Task: estimate the MACE-MPA-0 (machine-learned potential) result for AgAu2Sn in Pmm2.
Answer: incompressibility 81 GPa

Task: estimate the PBEsol result for SnGe in I-4m2.
Answer: V/N 22.6 Å³/atom